Within HSE06, CsPt2Se3 (cesium platinum selenide) (R-3m, No. 166) is found to have a computed electronic band gap of 1.76 eV.
Within r²SCAN+U, Sr2U2O7 (strontium uranium oxide) (Pm, No. 6) is found to have a computed electronic band gap of 1.35 eV.
Within HSE06, kesterite Cu2ZnGeS4 (I-4) is found to have a computed electronic band gap of 2.00 eV. In experiments on Cu2ZnGeS4 (I-4), the band gap is 1.85 eV (kesterite, direct).
YCuS2 (yttrium copper sulfide) (P212121, No. 19) was studied in HSE06, where its computed electronic band gap equals 2.11 eV.